DFT results

We ran r2SCAN+rVV10 on HfO₂ in the tetragonal P42/nmc structure with Ca replacing 6.25% of the cations, charge-balanced by vacancies on 3.12% of the O sites (clamped to the polar phase's (111) plane at +2% biaxial strain, in its own lowest orientation, one quasi-random Hf30Ca2O62 cell) (remark: the tetragonal cell is distorted, and is tetragonal only on average) and found that its ⟨Z*⟩ of Ca is 2.50 e, its ⟨Z*⟩ of Hf is 5.16 e and its ⟨Z*⟩ of O is -2.58 e.
When tetragonal (P42/nmc) Hf₀.₅Zr₀.₅O₂ doped with Ca on 3.12% of the cation sites, with compensating vacancies on 1.56% and uncompensated vacancies on 3.12% of the O sites (stress-free, one quasi-random Zr16Hf15CaO61 cell) is calculated with r2SCAN+rVV10, the ⟨Z*⟩ of Ca is 2.52 e, the ⟨Z*⟩ of Hf is 5.35 e, the ⟨Z*⟩ of Zr is 5.11 e and the ⟨Z*⟩ of O is -2.70 e.
We ran r2SCAN+rVV10 on Ca-doped m-Hf₀.₅Zr₀.₅O₂ (P21/c), 3.12 cat% Ca, with 1.56% compensating O vacancies (clamped to the polar phase's (001) plane at 0% biaxial strain, in its own lowest orientation, one quasi-random Zr16Hf15CaO63 cell) and found that its ⟨Z*⟩ of Ca is 2.54 e, its ⟨Z*⟩ of Hf is 5.15 e, its ⟨Z*⟩ of Zr is 5.23 e and its ⟨Z*⟩ of O is -2.59 e.
When polar orthorhombic (Pca21) Hf0.5Zr0.5O2 with Ca on 6.25% of the cation sites and compensating vacancies on 3.12% of the O sites ((001) film at 0% biaxial strain, one quasi-random Hf15Zr15Ca2O62 cell) is calculated with r2SCAN+rVV10, the ⟨Z*⟩ of Ca is 2.54 e, the ⟨Z*⟩ of Hf is 5.18 e, the ⟨Z*⟩ of Zr is 5.27 e and the ⟨Z*⟩ of O is -2.61 e.
We ran r2SCAN+rVV10 on HfO₂ in the tetragonal P42/nmc structure with Ca replacing 3.12% of the cations, charge-balanced by vacancies on 1.56% of the O sites (clamped to the polar phase's (001) plane at -3% biaxial strain, in its own lowest orientation, one quasi-random Hf31CaO63 cell) and found that its ⟨Z*⟩ of Ca is 2.55 e, its ⟨Z*⟩ of Hf is 5.25 e and its ⟨Z*⟩ of O is -2.62 e.
We ran r2SCAN+rVV10 on ZrO₂ in the tetragonal P42/nmc structure with Ca replacing 3.12% of the cations, charge-balanced by vacancies on 1.56% of the O sites (clamped to the polar phase's (001) plane at +1% biaxial strain, in its own lowest orientation, one quasi-random Zr31CaO63 cell) and found that its ⟨Z*⟩ of Ca is 2.54 e, its ⟨Z*⟩ of Zr is 5.38 e and its ⟨Z*⟩ of O is -2.69 e.
We ran r2SCAN+rVV10 on ZrO₂ in the tetragonal P42/nmc structure with Ca replacing 6.25% of the cations, charge-balanced by vacancies on 3.12% of the O sites (clamped to the polar phase's (111) plane at +2% biaxial strain, in its own lowest orientation, one quasi-random Zr30Ca2O62 cell) (remark: the tetragonal cell is distorted, and is tetragonal only on average) and found that its ⟨Z*⟩ of Ca is 2.52 e, its ⟨Z*⟩ of Zr is 5.34 e and its ⟨Z*⟩ of O is -2.66 e.
We ran r2SCAN+rVV10 on polar orthorhombic ZrO₂ (space group 29) with cation-site Ca at 9.38% and compensating O vacancies on 4.69% of the O sublattice (stress-free, one quasi-random Zr29Ca3O61 cell) (remark: the polar phase is strongly distorted) and found that its ⟨Z*⟩ of Ca is 2.54 e, its ⟨Z*⟩ of Zr is 5.28 e and its ⟨Z*⟩ of O is -2.63 e.
We ran r2SCAN+rVV10 on Ca-doped m-Hf₀.₅Zr₀.₅O₂ (P21/c), 3.12 cat% Ca, with 1.56% compensating O vacancies (stress-free, one quasi-random Zr16Hf15CaO63 cell) and found that its ⟨Z*⟩ of Ca is 2.54 e, its ⟨Z*⟩ of Hf is 5.15 e, its ⟨Z*⟩ of Zr is 5.23 e and its ⟨Z*⟩ of O is -2.59 e.
We ran r2SCAN+rVV10 on HfO₂ in the tetragonal P42/nmc structure with Ca replacing 6.25% of the cations, charge-balanced by vacancies on 3.12% of the O sites (stress-free, one quasi-random Hf30Ca2O62 cell) (remark: the tetragonal cell is distorted, and is tetragonal only on average) and found that its ⟨Z*⟩ of Ca is 2.54 e, its ⟨Z*⟩ of Hf is 5.18 e and its ⟨Z*⟩ of O is -2.59 e.
When tetragonal (P42/nmc) Hf0.25Zr0.75O2 with Ca on 3.12% of the cation sites and compensating vacancies on 1.56% of the O sites (stress-free, one quasi-random Zr24Hf7CaO63 cell) is calculated with r2SCAN+rVV10, the ⟨Z*⟩ of Ca is 2.54 e, the ⟨Z*⟩ of Zr is 5.40 e, the ⟨Z*⟩ of Hf is 5.30 e and the ⟨Z*⟩ of O is -2.69 e.